Simulation summary

TiAl(101)/ruthenium diboride-structured OsB2(110) interface | r²SCAN+rVV10 | interfacial separation 1.78 Å